DFT results

When Ir2MgS4 in Fd-3m (temperature: 300) is calculated with Boltzmann equation in PET-MAD, on a structure that the potential relaxed and DFT didn't, the share of the lattice thermal conductivity that is tunnelling between modes at 300 K by the Boltzmann equation in a learned potential is 1.17 %, the share of the heat-carrying phonons' scattering that is by four-phonon collisions at 300 K by the Boltzmann equation in a learned potential is 3.1 %, the free path beyond which half of the heat is carried at 300 K by the Boltzmann equation in a learned potential is 220.4 nm, the lattice thermal conductivity along a at 300 K by the Boltzmann equation in a learned potential is 20.77 W/(m K), the lattice thermal conductivity along b at 300 K by the Boltzmann equation in a learned potential is 20.77 W/(m K) and the lattice thermal conductivity along c at 300 K by the Boltzmann equation in a learned potential is 20.77 W/(m K). We ran Boltzmann equation in PET-MAD, on a structure that the potential relaxed and DFT didn't on ZnScYC2 in I4mm (temperature: 300) and found that its share of the lattice thermal conductivity that is tunnelling between modes at 300 K by the Boltzmann equation in a learned potential is 1.30 %, its share of the heat-carrying phonons' scattering that is by four-phonon collisions at 300 K by the Boltzmann equation in a learned potential is 5.7 %, its free path beyond which half of the heat is carried at 300 K by the Boltzmann equation in a learned potential is 32.9 nm, its lattice thermal conductivity along a at 300 K by the Boltzmann equation in a learned potential is 9.16 W/(m K), its lattice thermal conductivity along b at 300 K by the Boltzmann equation in a learned potential is 9.16 W/(m K) and its lattice thermal conductivity along c at 300 K by the Boltzmann equation in a learned potential is 7.87 W/(m K). When BeLi2SiS4 in I-4 (temperature: 300) is calculated with Boltzmann equation in PET-MAD, on a structure that the potential relaxed and DFT didn't, the share of the lattice thermal conductivity that is tunnelling between modes at 300 K by the Boltzmann equation in a learned potential is 2.10 %, the share of the heat-carrying phonons' scattering that is by four-phonon collisions at 300 K by the Boltzmann equation in a learned potential is 7.4 %, the free path beyond which half of the heat is carried at 300 K by the Boltzmann equation in a learned potential is 86.6 nm, the lattice thermal conductivity along a at 300 K by the Boltzmann equation in a learned potential is 13.56 W/(m K), the lattice thermal conductivity along b at 300 K by the Boltzmann equation in a learned potential is 13.56 W/(m K) and the lattice thermal conductivity along c at 300 K by the Boltzmann equation in a learned potential is 12.64 W/(m K). When Al4Ga3Ag2TlS12 in P2_1 (temperature: 300) is calculated with Boltzmann equation in PET-MAD, on a structure that the potential relaxed and DFT didn't, the share of the lattice thermal conductivity that is tunnelling between modes at 300 K by the Boltzmann equation in a learned potential is 46.00 %, the share of the heat-carrying phonons' scattering that is by four-phonon collisions at 300 K by the Boltzmann equation in a learned potential is 14.0 %, the free path beyond which half of the heat is carried at 300 K by the Boltzmann equation in a learned potential is 3.1 nm, the lattice thermal conductivity along a at 300 K by the Boltzmann equation in a learned potential is 0.42 W/(m K), the lattice thermal conductivity along b at 300 K by the Boltzmann equation in a learned potential is 0.53 W/(m K) and the lattice thermal conductivity along c at 300 K by the Boltzmann equation in a learned potential is 0.43 W/(m K). We ran Boltzmann equation in PET-MAD, on a structure that the potential relaxed and DFT didn't on AlBeBS4 in I-4 (temperature: 300, grain: 20) and found that its share of the lattice thermal conductivity that is tunnelling between modes at 300 K by the Boltzmann equation in a learned potential is 0.23 %, its share of the heat-carrying phonons' scattering that is by four-phonon collisions at 300 K by the Boltzmann equation in a learned potential is 3.2 %, its free path beyond which half of the heat is carried at 300 K by the Boltzmann equation in a learned potential is 146.5 nm, its lattice thermal conductivity along a at 300 K by the Boltzmann equation in a learned potential is 28.29 W/(m K), its lattice thermal conductivity along b at 300 K by the Boltzmann equation in a learned potential is 28.29 W/(m K) and its lattice thermal conductivity along c at 300 K by the Boltzmann equation in a learned potential is 39.21 W/(m K). When Al3NaCs2Te6 in C2/c (temperature: 300) is calculated with Boltzmann equation in PET-MAD, on a structure that the potential relaxed and DFT didn't, the share of the lattice thermal conductivity that is tunnelling between modes at 300 K by the Boltzmann equation in a learned potential is 33.59 %, the share of the heat-carrying phonons' scattering that is by four-phonon collisions at 300 K by the Boltzmann equation in a learned potential is 10.1 %, the free path beyond which half of the heat is carried at 300 K by the Boltzmann equation in a learned potential is 13.2 nm, the lattice thermal conductivity along a at 300 K by the Boltzmann equation in a learned potential is 0.51 W/(m K), the lattice thermal conductivity along b at 300 K by the Boltzmann equation in a learned potential is 0.41 W/(m K) and the lattice thermal conductivity along c at 300 K by the Boltzmann equation in a learned potential is 0.29 W/(m K). We ran Boltzmann equation in PET-MAD, on a structure that the potential relaxed and DFT didn't on AlZnAsSe in R3m (temperature: 300, grain: 20) and found that its share of the lattice thermal conductivity that is tunnelling between modes at 300 K by the Boltzmann equation in a learned potential is 0.36 %, its share of the heat-carrying phonons' scattering that is by four-phonon collisions at 300 K by the Boltzmann equation in a learned potential is 12.4 %, its free path beyond which half of the heat is carried at 300 K by the Boltzmann equation in a learned potential is 104.1 nm, its lattice thermal conductivity along a at 300 K by the Boltzmann equation in a learned potential is 20.04 W/(m K), its lattice thermal conductivity along b at 300 K by the Boltzmann equation in a learned potential is 20.04 W/(m K) and its lattice thermal conductivity along c at 300 K by the Boltzmann equation in a learned potential is 17.06 W/(m K). We ran Boltzmann equation in PET-MAD, on a structure that the potential relaxed and DFT didn't on CaO in Fm-3m (temperature: 300) and found that its share of the lattice thermal conductivity that is tunnelling between modes at 300 K by the Boltzmann equation in a learned potential is 0.53 %, its share of the heat-carrying phonons' scattering that is by four-phonon collisions at 300 K by the Boltzmann equation in a learned potential is 11.4 %, its free path beyond which half of the heat is carried at 300 K by the Boltzmann equation in a learned potential is 28.8 nm, its lattice thermal conductivity along a at 300 K by the Boltzmann equation in a learned potential is 25.96 W/(m K), its lattice thermal conductivity along b at 300 K by the Boltzmann equation in a learned potential is 25.96 W/(m K) and its lattice thermal conductivity along c at 300 K by the Boltzmann equation in a learned potential is 25.96 W/(m K). Measurements on CaO (rock salt, Fm-3m) find a thermal conductivity of 29 W/(m K) (293 K). We ran Boltzmann equation in PET-MAD, on a structure that the potential relaxed and DFT didn't on SnScLi in F-43m (temperature: 300, grain: 50) and found that its share of the lattice thermal conductivity that is tunnelling between modes at 300 K by the Boltzmann equation in a learned potential is 0.14 %, its share of the heat-carrying phonons' scattering that is by four-phonon collisions at 300 K by the Boltzmann equation in a learned potential is 34.7 %, its free path beyond which half of the heat is carried at 300 K by the Boltzmann equation in a learned potential is 2465.3 nm, its lattice thermal conductivity along a at 300 K by the Boltzmann equation in a learned potential is 36.66 W/(m K), its lattice thermal conductivity along b at 300 K by the Boltzmann equation in a learned potential is 36.66 W/(m K) and its lattice thermal conductivity along c at 300 K by the Boltzmann equation in a learned potential is 36.66 W/(m K). When CuY3Ag2Te6 in P31m (temperature: 300) is calculated with Boltzmann equation in PET-MAD, on a structure that the potential relaxed and DFT didn't, the share of the lattice thermal conductivity that is tunnelling between modes at 300 K by the Boltzmann equation in a learned potential is 12.38 %, the share of the heat-carrying phonons' scattering that is by four-phonon collisions at 300 K by the Boltzmann equation in a learned potential is 13.4 %, the free path beyond which half of the heat is carried at 300 K by the Boltzmann equation in a learned potential is 33.8 nm, the lattice thermal conductivity along a at 300 K by the Boltzmann equation in a learned potential is 1.42 W/(m K), the lattice thermal conductivity along b at 300 K by the Boltzmann equation in a learned potential is 1.42 W/(m K) and the lattice thermal conductivity along c at 300 K by the Boltzmann equation in a learned potential is 0.82 W/(m K). When HoCoO3 in P21/m (temperature: 300) is calculated with Boltzmann equation in PET-OMat, on a structure that the potential relaxed and DFT didn't, the share of the lattice thermal conductivity that is tunnelling between modes at 300 K by the Boltzmann equation in a learned potential is 2.99 %, the share of the heat-carrying phonons' scattering that is by four-phonon collisions at 300 K by the Boltzmann equation in a learned potential is 3.9 %, the free path beyond which half of the heat is carried at 300 K by the Boltzmann equation in a learned potential is 24.5 nm, the lattice thermal conductivity along a at 300 K by the Boltzmann equation in a learned potential is 21.09 W/(m K), the lattice thermal conductivity along b at 300 K by the Boltzmann equation in a learned potential is 22.32 W/(m K) and the lattice thermal conductivity along c at 300 K by the Boltzmann equation in a learned potential is 6.16 W/(m K). When BiLiK2 in P6_3/mmc (temperature: 300) is calculated with Boltzmann equation in PET-MAD, on a structure that the potential relaxed and DFT didn't, the share of the lattice thermal conductivity that is tunnelling between modes at 300 K by the Boltzmann equation in a learned potential is 4.03 %, the share of the heat-carrying phonons' scattering that is by four-phonon collisions at 300 K by the Boltzmann equation in a learned potential is 14.2 %, the free path beyond which half of the heat is carried at 300 K by the Boltzmann equation in a learned potential is 19.4 nm, the lattice thermal conductivity along a at 300 K by the Boltzmann equation in a learned potential is 1.46 W/(m K), the lattice thermal conductivity along b at 300 K by the Boltzmann equation in a learned potential is 1.46 W/(m K) and the lattice thermal conductivity along c at 300 K by the Boltzmann equation in a learned potential is 1.23 W/(m K). We ran Boltzmann equation in PET-MAD, on a structure that the potential relaxed and DFT didn't on 3R-cuprous aluminate (temperature: 300, grain: 20) and found that its share of the lattice thermal conductivity that is tunnelling between modes at 300 K by the Boltzmann equation in a learned potential is 0.29 %, its share of the heat-carrying phonons' scattering that is by four-phonon collisions at 300 K by the Boltzmann equation in a learned potential is 8.4 %, its free path beyond which half of the heat is carried at 300 K by the Boltzmann equation in a learned potential is 96.8 nm, its lattice thermal conductivity along a at 300 K by the Boltzmann equation in a learned potential is 52.00 W/(m K), its lattice thermal conductivity along b at 300 K by the Boltzmann equation in a learned potential is 52.00 W/(m K) and its lattice thermal conductivity along c at 300 K by the Boltzmann equation in a learned potential is 81.72 W/(m K). As measured, CuAlO2 (R-3m) has a thermal conductivity of 3.5 W/(m K) (delafossite, 298 K, bulk material). We ran Boltzmann equation in PET-MAD, on a structure that the potential relaxed and DFT didn't on MoBa3N4 in Pbca (temperature: 300) and found that its share of the lattice thermal conductivity that is tunnelling between modes at 300 K by the Boltzmann equation in a learned potential is 24.25 %, its share of the heat-carrying phonons' scattering that is by four-phonon collisions at 300 K by the Boltzmann equation in a learned potential is 6.5 %, its free path beyond which half of the heat is carried at 300 K by the Boltzmann equation in a learned potential is 22.2 nm, its lattice thermal conductivity along a at 300 K by the Boltzmann equation in a learned potential is 0.76 W/(m K), its lattice thermal conductivity along b at 300 K by the Boltzmann equation in a learned potential is 1.14 W/(m K) and its lattice thermal conductivity along c at 300 K by the Boltzmann equation in a learned potential is 1.34 W/(m K). When Cu2Pd3O5 in Cccm (temperature: 300) is calculated with Boltzmann equation in PET-MAD, on a structure that the potential relaxed and DFT didn't, the share of the lattice thermal conductivity that is tunnelling between modes at 300 K by the Boltzmann equation in a learned potential is 2.13 %, the share of the heat-carrying phonons' scattering that is by four-phonon collisions at 300 K by the Boltzmann equation in a learned potential is 8.8 %, the free path beyond which half of the heat is carried at 300 K by the Boltzmann equation in a learned potential is 98.9 nm, the lattice thermal conductivity along a at 300 K by the Boltzmann equation in a learned potential is 24.44 W/(m K), the lattice thermal conductivity along b at 300 K by the Boltzmann equation in a learned potential is 33.78 W/(m K) and the lattice thermal conductivity along c at 300 K by the Boltzmann equation in a learned potential is 32.02 W/(m K). We ran Boltzmann equation in PET-MAD, on a structure that the potential relaxed and DFT didn't on MoZrC2 in P6_3/mmc (temperature: 300) and found that its share of the lattice thermal conductivity that is tunnelling between modes at 300 K by the Boltzmann equation in a learned potential is 1.00 %, its share of the heat-carrying phonons' scattering that is by four-phonon collisions at 300 K by the Boltzmann equation in a learned potential is 16.0 %, its free path beyond which half of the heat is carried at 300 K by the Boltzmann equation in a learned potential is 36.8 nm, its lattice thermal conductivity along a at 300 K by the Boltzmann equation in a learned potential is 21.20 W/(m K), its lattice thermal conductivity along b at 300 K by the Boltzmann equation in a learned potential is 21.20 W/(m K) and its lattice thermal conductivity along c at 300 K by the Boltzmann equation in a learned potential is 15.96 W/(m K). We ran Boltzmann equation in PET-MAD, on a structure that the potential relaxed and DFT didn't on PtCa2O4 in Pbam (temperature: 300) and found that its share of the lattice thermal conductivity that is tunnelling between modes at 300 K by the Boltzmann equation in a learned potential is 1.79 %, its share of the heat-carrying phonons' scattering that is by four-phonon collisions at 300 K by the Boltzmann equation in a learned potential is 6.7 %, its free path beyond which half of the heat is carried at 300 K by the Boltzmann equation in a learned potential is 43.6 nm, its lattice thermal conductivity along a at 300 K by the Boltzmann equation in a learned potential is 7.77 W/(m K), its lattice thermal conductivity along b at 300 K by the Boltzmann equation in a learned potential is 11.27 W/(m K) and its lattice thermal conductivity along c at 300 K by the Boltzmann equation in a learned potential is 29.17 W/(m K). We ran Boltzmann equation in PET-MAD, on a structure that the potential relaxed and DFT didn't on Mo2WSnO8 in Cm (temperature: 300) and found that its share of the lattice thermal conductivity that is tunnelling between modes at 300 K by the Boltzmann equation in a learned potential is 0.81 %, its share of the heat-carrying phonons' scattering that is by four-phonon collisions at 300 K by the Boltzmann equation in a learned potential is 2.4 %, its free path beyond which half of the heat is carried at 300 K by the Boltzmann equation in a learned potential is 82.8 nm, its lattice thermal conductivity along a at 300 K by the Boltzmann equation in a learned potential is 16.77 W/(m K), its lattice thermal conductivity along b at 300 K by the Boltzmann equation in a learned potential is 19.58 W/(m K) and its lattice thermal conductivity along c at 300 K by the Boltzmann equation in a learned potential is 12.15 W/(m K). We ran Boltzmann equation in PET-MAD, on a structure that the potential relaxed and DFT didn't on Al6Tl4Na4Si6O24BrF in P23 (temperature: 300) and found that its share of the lattice thermal conductivity that is tunnelling between modes at 300 K by the Boltzmann equation in a learned potential is 62.06 %, its share of the heat-carrying phonons' scattering that is by four-phonon collisions at 300 K by the Boltzmann equation in a learned potential is 12.1 %, its free path beyond which half of the heat is carried at 300 K by the Boltzmann equation in a learned potential is 1.3 nm, its lattice thermal conductivity along a at 300 K by the Boltzmann equation in a learned potential is 1.01 W/(m K), its lattice thermal conductivity along b at 300 K by the Boltzmann equation in a learned potential is 1.01 W/(m K) and its lattice thermal conductivity along c at 300 K by the Boltzmann equation in a learned potential is 1.01 W/(m K). When PbAl2O4 in Ama2 (temperature: 300) is calculated with Boltzmann equation in PET-MAD, on a structure that the potential relaxed and DFT didn't, the share of the lattice thermal conductivity that is tunnelling between modes at 300 K by the Boltzmann equation in a learned potential is 14.51 %, the share of the heat-carrying phonons' scattering that is by four-phonon collisions at 300 K by the Boltzmann equation in a learned potential is 13.1 %, the free path beyond which half of the heat is carried at 300 K by the Boltzmann equation in a learned potential is 3.2 nm, the lattice thermal conductivity along a at 300 K by the Boltzmann equation in a learned potential is 2.09 W/(m K), the lattice thermal conductivity along b at 300 K by the Boltzmann equation in a learned potential is 3.26 W/(m K) and the lattice thermal conductivity along c at 300 K by the Boltzmann equation in a learned potential is 2.19 W/(m K). When Be4ZnSe5 in I-4m2 (temperature: 300, grain: 20) is calculated with Boltzmann equation in PET-MAD, on a structure that the potential relaxed and DFT didn't, the share of the lattice thermal conductivity that is tunnelling between modes at 300 K by the Boltzmann equation in a learned potential is 0.32 %, the share of the heat-carrying phonons' scattering that is by four-phonon collisions at 300 K by the Boltzmann equation in a learned potential is 6.1 %, the free path beyond which half of the heat is carried at 300 K by the Boltzmann equation in a learned potential is 98.9 nm, the lattice thermal conductivity along a at 300 K by the Boltzmann equation in a learned potential is 36.19 W/(m K), the lattice thermal conductivity along b at 300 K by the Boltzmann equation in a learned potential is 36.19 W/(m K) and the lattice thermal conductivity along c at 300 K by the Boltzmann equation in a learned potential is 17.65 W/(m K). When Sn2TiO6 in P4_2/mnm (temperature: 300) is calculated with Boltzmann equation in PET-MAD, on a structure that the potential relaxed and DFT didn't, the share of the lattice thermal conductivity that is tunnelling between modes at 300 K by the Boltzmann equation in a learned potential is 2.00 %, the share of the heat-carrying phonons' scattering that is by four-phonon collisions at 300 K by the Boltzmann equation in a learned potential is 4.0 %, the free path beyond which half of the heat is carried at 300 K by the Boltzmann equation in a learned potential is 53.3 nm, the lattice thermal conductivity along a at 300 K by the Boltzmann equation in a learned potential is 18.58 W/(m K), the lattice thermal conductivity along b at 300 K by the Boltzmann equation in a learned potential is 18.58 W/(m K) and the lattice thermal conductivity along c at 300 K by the Boltzmann equation in a learned potential is 19.82 W/(m K). When magnesium antimonate (MgSb2O6) in P4_2/mnm (temperature: 300) is calculated with Boltzmann equation in PET-MAD, on a structure that the potential relaxed and DFT didn't, the share of the lattice thermal conductivity that is tunnelling between modes at 300 K by the Boltzmann equation in a learned potential is 1.02 %, the share of the heat-carrying phonons' scattering that is by four-phonon collisions at 300 K by the Boltzmann equation in a learned potential is 2.7 %, the free path beyond which half of the heat is carried at 300 K by the Boltzmann equation in a learned potential is 95.2 nm, the lattice thermal conductivity along a at 300 K by the Boltzmann equation in a learned potential is 26.16 W/(m K), the lattice thermal conductivity along b at 300 K by the Boltzmann equation in a learned potential is 26.16 W/(m K) and the lattice thermal conductivity along c at 300 K by the Boltzmann equation in a learned potential is 30.04 W/(m K). When zirconium dioxide (ZrO2) in I4_1/amd (temperature: 300) is calculated with Boltzmann equation in PET-MAD, on a structure that the potential relaxed and DFT didn't, the share of the lattice thermal conductivity that is tunnelling between modes at 300 K by the Boltzmann equation in a learned potential is 4.84 %, the share of the heat-carrying phonons' scattering that is by four-phonon collisions at 300 K by the Boltzmann equation in a learned potential is 14.8 %, the free path beyond which half of the heat is carried at 300 K by the Boltzmann equation in a learned potential is 11.6 nm, the lattice thermal conductivity along a at 300 K by the Boltzmann equation in a learned potential is 11.08 W/(m K), the lattice thermal conductivity along b at 300 K by the Boltzmann equation in a learned potential is 11.08 W/(m K) and the lattice thermal conductivity along c at 300 K by the Boltzmann equation in a learned potential is 5.97 W/(m K). In experiments on ZrO2 (cubic, Fm-3m), the thermal conductivity is 2 W/(m K) (ceramic). In experiments on ZrO2 (phase not stated), the thermal conductivity is 0.0195 W/(cm K), or 1.95 W/(m K) (ceramic, 298 K).